First-principles data

Formula & Symmetry & System & Functional & Remark & Result \\
\hline
unsupported (111) nanosheet comprising 5 cationic layers of m-Hf$_{0.5}$Zr$_{0.5}$O$_2$ (P21/c) & - & Hf and Zr in alternate planes, with 1 × (O replaced by 2 F) on each face per 49 Å² cell & one-shot HSE06 on r2SCAN+rVV10 orbitals and geometries & not checked against measurements; the k-mesh can miss a band edge & electron affinity from the bulk band edge for the surface with the higher vacuum level 3.27 eV; electron affinity χ of the lower-E$_{vac}$ face, referenced to the bulk conduction band minimum 3.24 eV \\
elementary step CH$_3$N(CH)CH$_2$* + O* → CH$_3$N(CH)CH* + OH* on Mo(110) & - & - & RPBE//rev-vdW-DF2 & not checked against measurements & reaction energy relative to isolated adsorbed species, without coadsorbate interactions 0.75 eV \\
P on Se's site in free-standing monolayer GeSe (puckered) & - & - & r2SCAN+rVV10 & depends on the cell's size; such values missed their lab check & charge-state transition level (1+/0) referenced to the VBM -0.10 eV; charge-state transition level (1+/0) under the CBM 1.70 eV; Fermi-level position of the +1/0 charge-state transition, with the vacuum level as zero -5.08 eV \\
the gas-phase reaction CH3C(O)OH + Si(O)(OSiH3)3 → CH2C(O)OH + Si(OH)(OSiH3)3 & - & second reactant: a molecular model of a non-bridging oxygen, which is an Si-O radical; surface modeled: silica & PBE0-D3(BJ)//ωB97X-D3(BJ) & not checked against measurements & reaction enthalpy ΔH$_r$ (298 K) -96.2 kJ/mol \\
α-cristobalite SiO$_2$(101) with a surface fluorine density of 4.9 nm⁻² & - & etch step (*O)2SiF2 + HF(g) + HF(g) → (*O)SiF3 + *OH + HF(g) (HF breaking the Si-O back bond, with a second HF as the proton's relay; once the site has reacted with 1 HF), 1.63 nm² cell & transition-state theory on HSE06-D3(BJ)//r2SCAN+rVV10 with a CCSD(T) cluster correction & r2SCAN+rVV10 missed its lab check on barriers & base-10 logarithm of the first-order rate constant in s⁻¹ for reaction of the adsorbed reactant at 25 °C -7.1; base-10 logarithm of the first-order rate constant in s⁻¹ for reaction of the adsorbed reactant at 250 °C 0.2; base-10 logarithm of the first-order rate constant in s⁻¹ for reaction of the adsorbed reactant at 600 °C 3.9 \\
amorphous In-Ga-Zn oxide (In:Ga:Zn = 2:2:1) & - & O atom (of a hydroxyl; neighbours In at 2.08 Å (which has 5 O), In at 2.13 Å (6 O); H at 0.991 Å; 0.99 Å from the defect) at interstitial H (charge -1; as a hydroxyl; nearest metals Ga at 2.4 Å, In at 2.6 Å, In at 2.6 Å, In at 2.6 Å and In at 2.9 Å) & r²SCAN & such values missed their lab check; a learned potential made the glass; it may ionize in a larger cell; metals trap two of the electrons, and in HSE06 such forms are almost never as stable as charge +1 & ¹⁷O quadrupolar coupling constant C_Q 5.83 MHz; quadrupole asymmetry parameter η 0.58 \\
near-interface H interstitial in Si$_3$N$_4$/Si(001) & - & 1.5 Å into the amorphous Si3N4 from interface 1, bonded to 1 N at charge +1, bonded to 1 Si at charge -1 & r²SCAN & one site in one model; the same calculation in HSE06 missed its lab check & thermodynamic charge-state transition energy (+1/-1) from the top of the silicon valence band 0.58 eV \\
orthorhombic NiSi (nickel monosilicide) & Pnma, no. 62 & point defect $\mathrm{Ga_{Si}}$ & r²SCAN & - & Ω$_{rel}$ (supercell size: 192 sites) 2.1 Å3; distance from the point-defect atom to the closest nickel atom 2.35 angstrom; displacement of the Ga defect atom from its site center 0.06 angstrom; Bader charge on the Ga point-defect atom 0.44 e \\
2H-aluminum nitride & - & point defect $\mathrm{N_{i}}$, charge -1, atom: Al with 4 N at 1.75 to 1.90 Å, 1.7 Å from the defect & PBEsol ΔSCF on r2SCAN geometries & such values missed their lab check, which had only other elements & change in aluminum 2p binding energy from its perfect-crystal value -1.09 eV \\
hexagonal close-packed ruthenium metal & - & $\mathrm{Va_{Ru}}$–$\mathrm{Mg_{Ru}}$, in the lowest form on its migration path & GGA-PBEsol & a rival form or path lies close; this method missed its lab check & relaxation volume -1.3 Å3 \\
Ru segregated at the Σ5 (210)[001] symmetric tilt grain boundary in fcc Ir & - & substituting on the most compressed Ir site, one solute atom per 0.83 nm² & r²SCAN & this method missed its lab check & impurity segregation energy with respect to the substitutional position in bulk Ir (negative = attractive) 0.01 eV \\
gas-phase dissociative electron attachment e⁻ + MoCp2Cl → MoCp2 + Cl⁻ & - & - & r2SCAN-D4//ωB97X-D3(BJ) & not checked against measurements & 0 K thermochemical limit for the reaction -0.01 eV \\
isolated Sb atom on defective free-standing ML 1T-PtS$_2$ (one V_S, upper S sublayer) & - & - & RPBE on r2SCAN+rVV10 geometries & the same calculation in r2SCAN+rVV10 missed its lab check; may not be converged & depth of the deepest binding site below the free-atom energy (positive if bound) 2.42 eV; energy at the penetration transition state, referenced to the free atom 0.24 eV; most favorable site energy, adatom on the perfect sheet as reference -2.14 eV; energy of the penetration transition state referenced to the adatom on the pristine sheet 0.52 eV \\
3C-SiC crystal (F-43m) with 1.5×10²¹ antimony atoms per cubic centimeter incorporated on 3.12% of its carbon sites & - & periodic array of neutral dopants, at the undoped r2SCAN lattice, no spin-orbit coupling & r²SCAN & not checked against measurements; the Fermi level is uncertain & Fermi energy measured from the bottom of the conduction band 0.504 eV \\
gas-phase dissociation Se(NMe2)(OH)⁻ → Se(OH) + NMe2⁻ & - & - & ωB97M-V//ωB97X-D3(BJ) & not checked against measurements & fragmentation energy at 0 K 1.96 eV \\
amorphous Ga-Zn oxide (Ga:Zn = 1:5) & - & Zn atom (bonded to 4 O; 3.77 Å from the defect) (the lower in coupling of 2 such) at an O vacancy (charge 0; the missing O was bonded to 4 Zn; nearest metals Zn at 1.6 Å, Zn at 1.7 Å, Zn at 1.7 Å, Zn at 1.9 Å and Zn at 3.7 Å) & LAK on r2SCAN geometries & such values missed their lab check; a learned potential made the glass & zinc-67 quadrupolar coupling C_Q -34.8 MHz \\